Simulation summary

Q: What does PBEsol give for boron-site phosphorus (PB) in B1 Pd2 [No. 58] (on 1 of 8 sublattice sites)?
A: The substitution energy E_sub is 0.0 eV.

Task: estimate the r2SCAN result for copper-site palladium (PdCu) (10-fold site) in Al5 Cu3 Ir2 [No. 12] (on 1 of 12 sublattice sites).
Answer: substitution energy E_sub -0.9 eV

Task: estimate the r2SCAN+SOC result for silver-site cadmium (CdAg) in Ag1 Co2 Sc5 [No. 69] (on 1 of 4 sublattice sites) (remark: doubtful: it includes the strain energy of another functional's geometry).
Answer: substitution energy E_sub 0.1 eV

Task: estimate the r2SCAN result for nickel-site gold (AuNi) (next to 12 Al) in Al8 Ni3 [No. 12] (on 1 of 9 sublattice sites).
Answer: substitution energy E_sub 0.8 eV

Q: What does PBEsol give for As substituting for Ge (next to 1 Ga and 2 Ge) in Ca3Ga2Ge4 [C2/m] (1 in 12)?
A: The substitution energy E_sub is -0.1 eV.

Task: estimate the LDA result for copper-site zinc (ZnCu) in Cu1 In1 Si1 Te4 [No. 82] (on 1 of 5 sublattice sites) (remark: doubtful: it includes the strain energy of another functional's geometry).
Answer: substitution energy E_sub 0.2 eV

Q: What does r2SCAN give for germanium-site manganese (MnGe) (site 1 of 2) in Ge1 S2 [No. 43] (on 1 of 12 sublattice sites)?
A: The substitution energy E_sub is 0.2 eV.

Task: estimate the MS0 result for titanium-site tantalum (TaTi) in C5 Mo2 Si2 Ti1 [No. 160] (on 1 of 4 sublattice sites) (remark: doubtful: it includes the strain energy of another functional's geometry).
Answer: substitution energy E_sub 0.6 eV

Task: estimate the HSE06 result for silicon-site gallium (GaSi) (site 3 of 5) in C1 Si5 [No. 10] (on 1 of 20 sublattice sites) (remark: doubtful: the cell isn't fully relaxed).
Answer: substitution energy E_sub 0.7 eV

Q: What does AM05 give for carbon-site phosphorus (PC) in C1 Mg2 Rh6 [No. 225] (on 1 of 4 sublattice sites) (remark: doubtful: it includes the strain energy of another functional's geometry)?
A: The substitution energy E_sub is -1.0 eV.

Q: What does optB88-vdW give for Sb substituting for Sn (site 1 of 2) in CsRbMgSn [Amm2] (1 in 8) (remark: doubtful: it includes the strain energy of another functional's geometry)?
A: The substitution energy E_sub is -0.7 eV.

Task: estimate the r2SCAN result for nitrogen-site oxygen (ON) (next to 1 Ga and 3 In) in Ga1 In1 N2 [No. 160] (on 1 of 14 sublattice sites).
Answer: substitution energy E_sub -2.1 eV

Q: What does PET-OMAD-S (machine-learned potential) give for bromine-site chlorine (ClBr) (site 2 of 2) in Bi1 Br6 In1 Tl2 [No. 146] (on 1 of 18 sublattice sites)?
A: The substitution energy E_sub is -0.2 eV.

Task: estimate the PBEsol result for phosphorus-site sulfur (SP) in P1 Pb3 Zr5 [No. 193] (on 1 of 4 sublattice sites).
Answer: substitution energy E_sub -0.4 eV

Q: What does PBEsol give for V substituting for Ge in Cu2ZnGeTe4 [I-42m] (1 in 5) (remark: doubtful)?
A: The substitution energy E_sub is 0.6 eV.

Task: estimate the r2SCAN+D3(BJ)-ATM result for P substituting for O (site 1 of 11) in Magnéli phase Ti6O11 [P-1] (1 in 22) (remark: doubtful: it includes the strain energy of another functional's geometry).
Answer: substitution energy E_sub 6.7 eV

Q: What does r2SCAN+rVV10 give for zinc-site indium (InZn) in Mn1 N4 P1 Zn2 [No. 42] (on 1 of 8 sublattice sites)?
A: The substitution energy E_sub is 0.5 eV.

Q: What does HSE06 give for tantalum-site tin (SnTa) (3-fold site) in hexagonal perovskite Ba₅Ta₄O₁₅ (on 1 of 4 sublattice sites) (remark: doubtful: it includes the strain energy of another functional's geometry)?
A: The substitution energy E_sub is 7.9 eV.

Q: What does SevenNet-0 (machine-learned potential) give for fluorine-site sulfur (SF) (site 2 of 4) in Ba1 Br2 F8 [No. 82] (on 1 of 32 sublattice sites)?
A: The substitution energy E_sub is 2.9 eV.

Task: estimate the PBEsol result for niobium-site zirconium (ZrNb) in L21 NbCo₂Al (on 1 of 8 sublattice sites).
Answer: substitution energy E_sub -0.4 eV

Task: estimate the r2SCAN result for germanium-site gallium (GaGe) in Al3 Ca3 Ge2 Pd1 [No. 157] (on 1 of 6 sublattice sites).
Answer: substitution energy E_sub 0.7 eV

Q: What does r2SCAN give for Ti substituting for Sb in LiTl2SbCl6 [C2/m] (1 in 4)?
A: The substitution energy E_sub is -3.8 eV.

Task: estimate the PBEsol result for calcium-site yttrium (YCa) in Ca1 Cr1 F5 [No. 15] (on 1 of 4 sublattice sites).
Answer: substitution energy E_sub -0.7 eV

Q: What does vdW-DF2 give for lanthanum-site scandium (ScLa) in Co1 La1 Sr1 Y2 [No. 10] (on 1 of 6 sublattice sites) (remark: doubtful: it includes the strain energy of another functional's geometry)?
A: The substitution energy E_sub is 0.2 eV.

Task: estimate the LDA result for sulfur-site bromine (BrS) in Ag1 Cu1 S1 [No. 63] (on 1 of 8 sublattice sites) (remark: doubtful: it includes the strain energy of another functional's geometry).
Answer: substitution energy E_sub 1.2 eV

Q: What does r2SCAN+rVV10 give for Cd substituting for In (site 2 of 2) in KYIn2Cl6 [R3] (1 in 6) (remark: doubtful: it relaxed to a cell whose proportions differ from the given one's by over 8%)?
A: The substitution energy E_sub is 1.1 eV.

Task: estimate the r2SCAN+D3(BJ) result for nitrogen-site phosphorus (PN) (site 1 of 3) in C2 N5 Zr7 [No. 2] (on 1 of 10 sublattice sites) (remark: doubtful: it includes the strain energy of another functional's geometry).
Answer: substitution energy E_sub 2.9 eV

Q: What does r2SCAN give for gallium-site cadmium (CdGa) (site 3 of 3) in Ca2 Ga4 Si1 Zn3 [No. 21] (on 1 of 12 sublattice sites)?
A: The substitution energy E_sub is 0.6 eV.

Q: What does r2SCAN+SOC give for zirconium-site tin (SnZr) (next to 2 C and 4 N) in C1 Hf3 N3 Zr3 [No. 1] (on 1 of 9 sublattice sites) (remark: doubtful: it includes the strain energy of another functional's geometry)?
A: The substitution energy E_sub is 5.8 eV.

Q: What does MACE-MPA-0 (machine-learned potential) give for phosphorus-site lead (PbP) (4-fold site) in Mg1 P4 [No. 2] (on 1 of 24 sublattice sites)?
A: The substitution energy E_sub is 1.6 eV.

Task: estimate the BEEF-vdW result for silver-site mercury (HgAg) in chalcopyrite AgGaS₂ (on 1 of 8 sublattice sites) (remark: doubtful: it includes the strain energy of another functional's geometry).
Answer: substitution energy E_sub 1.3 eV

Task: estimate the PBEsol result for nitrogen-site phosphorus (PN) (site 3 of 5) in Ga5 In1 N5 Sb1 [No. 156] (on 1 of 15 sublattice sites).
Answer: substitution energy E_sub 1.0 eV